DFT results

formula & system & theory & remark & result \\
\hline
Ge(100)-2×1 with the dangling bond of every dimer atom saturated by one H & etch step (*Ge)2(*GeH)GeCl + HCl(g) → (*Ge)2GeCl2 + *GeH2 (HCl breaking the Ge-Ge dimer bond), 1.28 nm² slab model & RPBE//r²SCAN+rVV10 & not checked against measurements & adsorption energy before reaction (negative if bound) 0.00 eV; reaction energy (from the separated reactants to the product) 0.59 eV; reaction energy (from the separated reactants to the product, at the best site found) 0.26 eV \\
clean GaP(110) surface & reaction H2Se(g) → SeH* + H* (dissociative adsorption; SeH goes to the Ga atom and H to the P atom) at two bonded surface atoms (bare Ga and bare P), lateral cell size 1.25 nm² & RPBE//r²SCAN+rVV10 & not checked against measurements & adsorption energy before reaction (negative if bound) -0.33 eV; reaction energy (from the separated reactants to the product) -0.77 eV \\
Si(100)-2×1 with the dangling bond of every dimer atom saturated by one F & etch step (*Si)2(*SiF)SiF + H2O(g) → (*Si)2SiF(OH) + *SiHF (H2O breaking the Si-Si dimer bond), 1.18 nm² slab model & r²SCAN+rVV10 & not checked against measurements & adsorption energy before reaction (negative if bound) -0.61 eV \\
bare anatase TiO2(101) & reaction Ti(OiPr)4 → Ti(OiPr)3* + OiPr* (dissociative adsorption), 1.16 nm² cell & RPBE//r²SCAN+rVV10 & not checked against measurements & adsorption energy before reaction (negative if bound) 0.94 eV; reaction energy (from the separated reactants to the product) 0.69 eV; reaction energy (from the separated reactants to the product, at the best site found) 0.31 eV \\